trigonal Hf2Zr3TaN6 (P3m1)
functional: LDA
remark: doubtful: it includes the strain energy of another functional's geometry
E_form: -2.02 eV per atom

trigonal Hf2NbN3 (P-3m1)
functional: PBEsol
E_form: -1.74 eV per atom

trigonal PbAlSiH (P3m1)
functional: rVV10
E_form: 0.23 eV per atom

cubic Cd4Te3Se (Pm-3m)
functional: SevenNet-0 (machine-learned potential)
E_form: -0.34 eV per atom